Computed values

When the reaction Ru(EtCp)(dmpd)* → Ru(EtCp)* + dmpd* on Ru(0001) precovered with 5.0 H per nm² (1.59 nm² cell, dmpd: 2,4-dimethylpentadienyl) is calculated with RPBE//rev-vdW-DF2 (remark: the search may have missed a lower arrangement of the layer; DFT didn't follow the whole path; the clean surface's value is doubtful), the transition-state energy relative to that on the clean surface, both referenced to the gas phase is 0.28 eV.